DFT results

MnCdS₂ (space group #115)
functional: r²SCAN
remark: not the ground state
electron effective mass m*: 0.23 mₑ

Ba3MgTa2O9 (space group P-3m1), at 9 GPa
functional: r²SCAN
electron effective mass m*: 0.69 mₑ

HgInBr₄ (space group #2)
functional: LDA
electron effective mass m*: 0.74 mₑ

C₂H₄N₄ (space group #14), pressurized to 0.5 GPa
functional: r2SCAN+D3(BJ)
electron effective mass m*: 1.23 mₑ